compound, symmetry, case, functional, remark, result
AgIn3P2Se2, #115, point defect P_Se, r2SCAN+rVV10 with HSE06 band edges, -, unpaired electrons (charge +1) 0.00; unpaired electrons (charge 0) 1; unpaired electrons (charge -1) 0.00
IrS2, Pnma, "F on S's site, site 4c at 0.49 0.25 0.72", r2SCAN with HSE06 band edges, -, unpaired electrons (charge +1) 0.00; unpaired electrons (charge 0) 1; unpaired electrons (charge -1) 0.00
RbZn4(BO3)3, #13, "point defect N_O, Wyckoff position 4g (0.27, 0.3, 0.04)", r2SCAN with HSE06 band edges, -, unpaired electrons (charge +1) 2; unpaired electrons (charge 0) 1; unpaired electrons (charge -1) 0.00
La2Zr2O7, Fd-3m, Mg on La's site, r2SCAN with HSE06 band edges, further charges may be stable, unpaired electrons (charge +2) 1; unpaired electrons (charge 0) 1; unpaired electrons (charge -1) 0.00
TiNb3O6, #148, "point defect Cl_O, frac. coords [0.08, 0.24, 0.17], Wyckoff symbol 18f", r2SCAN with HSE06 band edges, -, unpaired electrons (charge +1) 0.00; unpaired electrons (charge 0) 1
GaAl3O6, P-1, "Al vacancy, site 2i at 0.32 0.08 0.68", r2SCAN with HSE06 band edges, -, unpaired electrons (charge -2) 1; unpaired electrons (charge -3) 0.00
Al5As3S3, #25, "point defect N_S, site multiplicity 2, Wyckoff letter h, frac. coords 0.5 0.34 0.27", r2SCAN with HSE06 band edges, further charges may be stable, unpaired electrons (charge 0) 1; unpaired electrons (charge -1) 0.00
Sr3BN3, P4/mmm, "Li on Sr's site, site 2h at 0.5 0.5 0.29", r2SCAN with HSE06 band edges, further charges may be stable, unpaired electrons (charge 0) 1; unpaired electrons (charge -1) 0.00